Calculated properties

DFT (r2SCAN) predicts that a Zn atom (bonded to 4 O; 3.60 Å from the defect) at interstitial H (charge -1; as a hydroxyl; nearest metals Zn at 2.3 Å, Zn at 2.5 Å, Ga at 2.6 Å, Ga at 2.6 Å and Zn at 2.7 Å) in a-InGaZnO (In:Ga:Zn = 1:3:6) (remark: not checked against measurements; a learned potential made the glass; it may ionize in a larger cell; metals trap two of the electrons, and in HSE06 such forms are almost never as stable as charge +1; without the cell's charged background, about 0.2 eV higher per unit of positive charge; with the core hole its sign may differ) has an initial-state Zn 1s binding energy relative to the average for zinc in the defect-free film of 0.21 eV and a Zn 1s binding energy shift in the initial-state approximation, relative to the same atom without the defect of -0.23 eV.

DD-r2SCAN gives a defect pair of a hydrogen interstitial defect and a gallium vacancy defect (H_i–Vac_Ga) in cubic AsGa (ground-state configuration in each charge state) (remark: the spin is unsure) a defect relaxation volume for q = 0 of -5.0 Å3, a rate of change of formation energy with (001) in-plane biaxial tensile strain at charge 0 of 27 meV/%, a strain derivative of the defect formation energy for uniaxial stress along [110] (tensile strain positive), charge state 0, minimum over defect orientations of -4 meV/% and a strain sensitivity of the defect formation energy under [110] uniaxial tensile stress, signed maximum over orientations (q = 0) of 30 meV/%.

LAK with a full core hole on r2SCAN geometries gives the O atom (of those within 4 Å) whose 1s level changes most at an O vacancy (charge 0) in a-InGaZnO (In:Ga:Zn = 4:2:3) (remark: such values missed their lab check; a learned potential made the glass; some sites may ionize in a larger cell; some sites include a lasting rearrangement of the glass) a SD (1σ) of the shift in O K-edge XANES centroid energy over 23 sites of 0.17 eV, an O K-edge XANES centre-of-gravity shift relative to the defect-free host at the same atom, averaged over the 3 sites coordinated by 2 In, 1 Ga and 1 Zn of -0.09 eV, a defect-induced shift of the O K-edge XANES centroid for the same atom (mean of the 4 sites with 3 In + 1 Zn coordination) of -0.06 eV and an O K-edge XANES centre-of-gravity shift relative to the defect-free host at the same atom, averaged over the 4 sites coordinated by 1 In, 1 Ga and 1 Zn of 0.16 eV.

DFT (r2SCAN) gives a Zn atom (bonded to 4 O; 3.92 Å from the defect) at an O vacancy with one H 2.1 Å away (charge -1; as H on metal; the missing O was bonded to 2 In and 2 Zn; the metals nearest to the vacant site are Zn at 1.7 Å, In at 2.0 Å, Zn at 2.3 Å, In at 2.6 Å and Zn at 2.6 Å) in non-crystalline In-Zn oxide of metal composition In:Zn = 1:3 (remark: not checked against measurements; a learned potential made the glass; it may ionize in a larger cell; metals trap two of the electrons, and in HSE06 such forms are almost never as stable as charge +1; without the cell's charged background, about 0.2 eV higher per unit of positive charge; with the core hole its sign may differ) an initial-state Zn 1s binding energy relative to the average for zinc in the defect-free film of -0.24 eV and a Zn 1s binding energy shift in the initial-state approximation, relative to the same atom without the defect of -0.04 eV.

rev-vdW-DF2 gives C2H6 on Al/Ru-terminated RuAl(110) a change in zero-point vibrational energy (ZPVE) upon adsorption of -0.02 eV, a net charge of the adsorbed species by Bader analysis of -0.01 e, a work-function difference between the surface with and without the adsorbate, one adsorbate per 1.01 nm² of -0.43 eV and a top harmonic vibrational frequency of the adsorbed species of 3023 cm-1.

DFT (r2SCAN) gives an O atom (bonded to 2 In and 2 Ga; to 1 In and 2 Ga without the defect; 2.59 Å from the defect) at an O vacancy holding one H (charge -1; as H on metal; the missing O was bonded to 2 In and 1 Ga; nearest metals Ga at 1.5 Å, In at 2.0 Å, In at 2.6 Å, In at 3.2 Å and Ga at 3.2 Å) in non-crystalline In-Ga oxide of metal composition In:Ga = 2:1 (remark: not checked against measurements; a learned potential made the glass; it may ionize in a larger cell; metals trap two of the electrons, and in HSE06 such forms are almost never as stable as charge +1; without the cell's charged background, about 0.2 eV higher per unit of positive charge; with the core hole its sign may differ) an initial-state O 1s binding energy relative to the average for oxygen in the defect-free film of -0.37 eV and an O 1s binding energy shift in the initial-state approximation, relative to the same atom without the defect of -0.02 eV.

ωB97M-V//ωB97X-D3(BJ) predicts that the gas-phase ion-pair formation e⁻ + Sc(tBu)Cl2 → Sc(tBu)Cl⁺ + Cl⁻ + e⁻ (remark: not checked against measurements) has a thermodynamic threshold energy at 0 K of 7.53 eV.

DD-r2SCAN + one-dimensional multiphonon theory with HSE06 coupling predicts that P on Si's site next to interstitial H in α-quartz SiO2 (P3221) (net spin 1 μB at charge -1 and 0 μB at charge -2, in a metastable form at charge -2) (remark: one charge is never the lowest (negative U); a lower electronic state was found; the pair isn't bound at some charges; one vibration describes it poorly; the repulsion is overstated; such values missed their lab check badly, and real capture can be far faster) has a direct multiphonon-emission cross section for conduction-band electron capture at 300 K, q = -1 of 1.7e-24 cm².

r2SCAN molecular dynamics gives one impact of a neutral 35 eV Ar atom on bare Mo(110) (incident along the normal, aimed at a point 0.1 Å from the highest Mo atom, on a line that passes 0.10 Å from Mo at the top and 1.47 Å from Mo 2.1 Å below the top, slab at 0 K) (remark: one trajectory, not a mean) a total kinetic energy of the atoms remaining at the end of the 702 fs trajectory of 5.43 eV, a final potential energy gain after 702 fs of 6.00 eV and a final energy loss to the surrounding solid through damping after 702 fs of 15.36 eV.

transition-state theory on rev-vdW-DF2//r2SCAN+rVV10 predicts that the etch step (*Ge)2(*GeH)Ge• + HCl(g) → (*Ge)2(*GeH)GeCl + H(g) (the dangling bond taking Cl from HCl) on H-terminated Ge(100)-(2×1) (one H per dimer atom) (1.28 nm² surface cell) (remark: r2SCAN+rVV10 missed its lab check on barriers; semilocal DFT tends to lower or remove radicals' barriers) has a base-10 logarithm of the reaction rate in s⁻¹ per unoccupied site, starting from the gaseous reactant at 1 Torr and 25 °C of -9.0, a base-10 logarithm of the reaction rate in s⁻¹ per unoccupied site, starting from the gaseous reactant at 1 Torr and 250 °C of -3.3, a base-10 logarithm of the reaction rate in s⁻¹ per unoccupied site, starting from the gaseous reactant at 1 Torr and 600 °C of 0.0, a log10 of the rate constant in s⁻¹ for passage from the adsorbed state through the TS at 25 °C of -3.7 and a log10 of the rate constant in s⁻¹ for passage from the adsorbed state through the TS at 250 °C of 3.6.

DFT (r2SCAN) gives a Ga atom (bonded to 4 O; 3.85 Å from the defect) at interstitial H (charge -1; as a hydroxyl; nearest metals Ga at 2.4 Å, Ga at 2.4 Å, Ga at 2.6 Å, Ga at 2.6 Å and Ga at 2.6 Å) in amorphous Ga2O3 (a-Ga2O3) (remark: such values missed their lab check; a learned potential made the glass; metals trap two of the electrons; includes a lasting rearrangement of the glass) a ⁷¹Ga quadrupolar coupling constant C_Q of -19.1 MHz and an EFG asymmetry parameter η of 0.64.

DFT (r2SCAN) gives interstitial F at the Σ3 (111)[1-10] STGB in fluorite NiSi2 (lowest-energy interstitial site, one solute atom per 0.88 nm²) (remark: not checked against measurements) an E_seg relative to a bulk NiSi2 interstitial site (negative = bound) of -1.64 eV.